| formula | symmetry | theory | remark | result |
|---|---|---|---|---|
| tetragonal zirconium silicon selenide | P4/nmm | MACE-MPA-0 (machine-learned potential) | - | elastic constant C44 84.93 GPa; Poisson's ratio (Hill average) 0.169; longitudinal speed of sound in a polycrystal 5.860 km/s; transverse speed of sound in a polycrystal 3.700 km/s; elastic Debye temperature 457.7 K |
| WPtTe4 | P-3m1 | PET-OMat-S (machine-learned potential) | doubtful: it relaxed to a cell whose proportions differ from the given one's by over 8% | elastic constant C44 4.59 GPa |
| CsCl-type InLa | - | PBEsol | - | elastic constant C44 41.06 GPa; Poisson's ratio (Hill average) 0.321; longitudinal speed of sound in a polycrystal 3.420 km/s; transverse speed of sound in a polycrystal 1.756 km/s; elastic Debye temperature 189.3 K |
| cubic MoSb | Pm-3m | vdW-DF-cx | - | elastic constant C44 92.40 GPa; Poisson's ratio (Hill average) 0.272; longitudinal speed of sound in a polycrystal 5.467 km/s; transverse speed of sound in a polycrystal 3.060 km/s; elastic Debye temperature 387.8 K |